| formula | space group | case | functional | remark | shortest Hg nearest-neighbour distance [Å] | longest Hg–X distance (X = first-shell neighbor) [Å] |
|---|---|---|---|---|---|---|
| HgZn3S4 | Cm | - | HSE | - | 2.511 | 2.525 |
| MgZnHgO3 | P2/m | ε_[001] = +1%, uniaxial | r²SCAN | doubtful: two programs disagree under PBEsol | 1.985 | 1.987 |
| HgZnSeS | Cc | - | HSE | - | 2.568 | 2.659 |